First-principles data

Q: What does rev-vdW-DF2 give for SnPtS4 (C2/m)?
A: The B0 is 44 GPa.

Task: estimate the MACE-MPA-0 (machine-learned potential) result for GaAl6P7 (R3m).
Answer: B0 93 GPa

Q: What does r2SCAN+rVV10 give for krypton (Kr) (Im-3m) (under an applied pressure of 1 GPa)?
A: The calculated energy band gap is 8.0 eV.
In the lab, Kr (solid) at ambient pressure shows a band gap of 11.6 eV (between occupied and unoccupied single-particle bands).

Task: estimate the MACE-MPA-0 (machine-learned potential) result for Ni3Cu2Ga (Cmmm) ([001] axis strained uniaxially by +2%).
Answer: volume 12 Å³/atom

Q: What does r2SCAN give for Ca3NiVO6 (R-3c)?
A: The E_form is -2.7 eV atom⁻¹.

Q: What does r2SCAN give for Zn4InPbSi2As8 (Amm2) ([010] axis strained uniaxially by +1%)?
A: The longest In–neighbour distance in the first coordination sphere is 2.646 Å and the average transverse strain is -0.308 %.

Task: estimate the HSE06 result for AuP3O8 (C2/m).
Answer: calculated energy band gap 4.8 eV

Q: What does HSE06 give for ScTi2NiO6 (R3) (remark: doubtful)?
A: The magnetization M is 0.1 μB per atom.